r2SCAN+D3(BJ) run on TiSnTe4 (P3m1) finished: volumetric mass density = 6.181 g cm⁻³, average distance from each atom to its closest neighbor = 2.856 Å, cell parameter a = 3.968 Å, c-axis length = 13.34 Å, average distance from the Ti site to its 6 nearest neighbors = 2.803 Å
r²SCAN run on B2GaN2P (I-4m2) finished: volumetric mass density = 4.315 g cm⁻³, average distance from each atom to its closest neighbor = 1.782 Å, cell parameter a = 2.990 Å, c-axis length = 12.94 Å, average distance from the Ga site to its 4 nearest neighbors = 1.923 Å
r²SCAN run on Ge2NiPd2Pt (P-4m2) finished: volumetric mass density = 11.54 g cm⁻³, average distance from each atom to its closest neighbor = 2.438 Å, cell parameter a = 3.716 Å, c-axis length = 6.375 Å, average distance from the Pt site to its 8 nearest neighbors = 2.547 Å
GGA-PBEsol run on V3Al (Pm-3n), -0.75% uniaxial strain along [110] finished: volumetric mass density = 5.558 g cm⁻³, average distance from each atom to its closest neighbor = 2.372 Å, smallest first-neighbour distance of vanadium = 2.204 Å, d_max from V to its first coordination shell = 3.011 Å, mean transverse normal strain = 0.471 %
r²SCAN run on Rh3Sb (Pm-3m), under biaxial strain of -2.4% in the (001) plane finished: volumetric mass density = 12.11 g cm⁻³, average distance from each atom to its closest neighbor = 2.709 Å, smallest first-neighbour distance of antimony = 2.709 Å, d_max from Sb to its first coordination shell = 2.777 Å, strain perpendicular to the (001) plane = 2.385 %
HSE run on ordered Hf0.75Ti0.25RhP (P-43m) finished: volumetric mass density = 9.208 g cm⁻³, average distance from each atom to its closest neighbor = 2.517 Å, cell parameter a = 5.865 Å, average distance from the P site to its 4 nearest neighbors = 2.540 Å
r²SCAN run on CsRbO (F-43m) finished: volumetric mass density = 4.569 g cm⁻³, average distance from each atom to its closest neighbor = 3.024 Å, cell parameter a = 6.984 Å, average distance from the O site to its 8 nearest neighbors = 3.024 Å
r²SCAN run on Ta2TiW4 (R-3m) finished: volumetric mass density = 16.52 g cm⁻³, average distance from each atom to its closest neighbor = 2.733 Å, cell parameter a = 4.554 Å, c-axis length = 19.22 Å, average distance from the Ti site to its 8 nearest neighbors = 2.776 Å
r²SCAN run on Sr2Cd2In6O12Te (Fmm2) finished: volumetric mass density = 4.709 g cm⁻³, average distance from each atom to its closest neighbor = 2.118 Å, cell parameter a = 13.85 Å, b-axis length = 14.06 Å, c-axis length = 10.20 Å, average nearest-neighbor distance around Sr (CN = 3) = 2.366 Å
HSE run on InAl4AsPSb3 (Cm) finished: volumetric mass density = 4.284 g cm⁻³, average distance from each atom to its closest neighbor = 2.536 Å, cell parameter a = 13.99 Å, b-axis length = 4.241 Å, c-axis length = 10.40 Å, conventional unit-cell parameter β = 119.4 degrees
r²SCAN run on BIr3Na (P6/mmm) finished: volumetric mass density = 14.36 g cm⁻³, average distance from each atom to its closest neighbor = 2.251 Å, cell parameter a = 5.484 Å, c-axis length = 5.419 Å, average distance from the Ir site to its 2 nearest neighbors = 2.136 Å
r²SCAN run on MoNbV2 (P4/mmm) finished: volumetric mass density = 8.065 g cm⁻³, average distance from each atom to its closest neighbor = 2.668 Å, cell parameter a = 3.088 Å, c-axis length = 6.278 Å, average distance from the Mo site to its 8 nearest neighbors = 2.646 Å
r²SCAN run on Sn2Pb2SSe3 (R3m) finished: volumetric mass density = 6.881 g cm⁻³, average distance from each atom to its closest neighbor = 2.947 Å, cell parameter a = 4.271 Å, c-axis length = 42.19 Å, average distance from the Pb site to its 6 nearest neighbors = 3.063 Å
r²SCAN run on Pd3O4 (Cmmm) finished: volumetric mass density = 7.317 g cm⁻³, average distance from each atom to its closest neighbor = 2.068 Å, cell parameter a = 6.447 Å, b-axis length = 8.731 Å, c-axis length = 3.090 Å, average nearest-neighbor distance around Pd (CN = 6) = 2.158 Å
r²SCAN run on ordered CaZn2STe0.5Se1.5 (C2) finished: volumetric mass density = 4.062 g cm⁻³, average distance from each atom to its closest neighbor = 2.503 Å, cell parameter a = 5.885 Å, b-axis length = 18.20 Å, c-axis length = 5.883 Å, conventional unit-cell parameter β = 90.74 degrees
r²SCAN run on BaBiO6V (P312) finished: volumetric mass density = 5.811 g cm⁻³, average distance from each atom to its closest neighbor = 2.003 Å, cell parameter a = 5.358 Å, c-axis length = 5.669 Å, average distance from the Bi site to its 6 nearest neighbors = 2.099 Å